Li3CuCl4 in R3m, neutral Li vacancy (site 3 of 3), 32-atom cell, from the pure elements by r2SCAN meta-GGA -> defect formation enthalpy ΔH_f 3.24 eV
La4Ti3O12 in R-3, Cd substitutional on La (6-fold site), 1 in every 8 substituted by r2SCAN meta-GGA -> unit-cell parameter a 5.542 Å, lattice parameter c 26.32 Å, mean distance between the dopant and its 6 nearest neighbours 2.365 Å, relative variation of the volume per atom -0.310 %
Ti2Se3 in R-3c, (10-11) surface, 10.3 Å film by HSEsol -> calculated minimum direct energy gap 0.373 eV
Pd5CuSe8 in I-4m2, neutral Se vacancy (next to 1 Cu and 3 Pd), supercell size: 28 atoms, reference: pure elements by r2SCAN meta-GGA -> defect formation enthalpy ΔH_f 1.24 eV
W4Ge3Si5 in Amm2 by optB88-vdW (remark: doubtful: it includes the strain energy of another functional's geometry) -> formation enthalpy 0.04 eV per atom
Zr3TiRh4 in P4/mmm, Na substitutional on Zr (12-fold site), 1 in every 12 substituted by DFT (PBEsol) -> energy of substitution 1.55 eV
Hf2Nb3C2N3 in C2/m, (100) surface, 9.2 Å thick layer by r2SCAN meta-GGA -> surface energy γ 3.68 J/m²
Ba2AgIn7 in P-4m2, neutral In vacancy (site 4 of 5), 30-atom cell by r2SCAN meta-GGA (remark: doubtful: a label or description may not fit the structure that was computed) -> electronic DOS in a window of about ±0.4 eV centered on the Fermi energy 0.407 states/eV per atom
Ba3Nb4O12 in Im-3m, neutral Ba antisite on the Nb site, supercell size: 38 atoms, reference: pure elements by DFT (PBEsol) -> defect formation enthalpy ΔH_f 0.90 eV
Sc3RuPt2 in P4/mmm by DFT (PBEsol) -> softest optical mode frequency at q = 0 (negative if unstable) 77.08 cm^-1
ZnGaAlO4 in Imma by HSE06 hybrid DFT -> calculated electronic band gap 5.04 eV
YFeB in P4/nmm by DFT (PBEsol) -> electronic DOS in a window of about ±0.4 eV centered on the Fermi energy 0.977 states/eV per atom, spin polarization near the Fermi level -20.93 %, maximum local spin moment 0.783 μB
YPdTl in P31m, Au substitutional on Tl, 1 in every 9 substituted by rev-vdW-DF2 -> electronic DOS in a window of about ±0.4 eV centered on the Fermi energy 0.628 states/eV per atom
Cr2Ru in Fd-3m, neutral Ru vacancy, Cr-rich limit, 24-atom supercell by MS2 -> defect formation enthalpy ΔH_f 4.47 eV
Ba5CaMg4 in P4/mmm, (110) surface, 12.2 Å thick layer by DFT (PBEsol) -> electron work function 2.54 eV
Ba2AuCu3As4 in P-4m2 by r²SCAN+SOC -> electronic DOS in a window of about ±0.4 eV centered on the Fermi energy 0.368 states/eV per atom
Ca2Ir4ZnGe3 in P-4m2, neutral Ge antisite on the Ir site (site 2 of 3), supercell size: 30 atoms, reference: pure elements by DFT (PBEsol) -> defect formation enthalpy ΔH_f 1.76 eV
Cs3MnH5 in I4/mcm, K substituting for Cs (8-fold site), 1 in 12 by DFT-LDA (remark: doubtful: it includes the strain energy of another functional's geometry) -> energy of substitution 0.22 eV
CaScTaIr2 in I-4m2, (100) surface, 4.3 Å thick layer by r²SCAN+rVV10 -> electronic DOS in a window of about ±0.2 eV centered on the Fermi energy 0.974 states/eV per atom
HfZrN2 in Pmmn, (001) surface, 16.3 Å thick layer by r²SCAN+D3(BJ) -> calculated electronic band gap 0.00 eV
KPtO6I in P312, (11-20) surface, 7.8 Å thick layer by MS-PBEl -> IP 6.16 eV
LaRuNiAs2 in P4/nmm, (100) surface, 6.4 Å film by BEEF-vdW (remark: doubtful: it includes the strain energy of another functional's geometry) -> surface energy γ 1.21 J/m²
CdHg3Zn4Te8 in Pmm2, neutral Zn vacancy (site 1 of 3), supercell size: 32 atoms, reference: pure elements by DFT (PBEsol) -> defect formation enthalpy ΔH_f 1.91 eV
ZrNiSi in P6_3mc, (11-20) surface, 8.0 Å thick layer by HSE12s -> electron work function 3.99 eV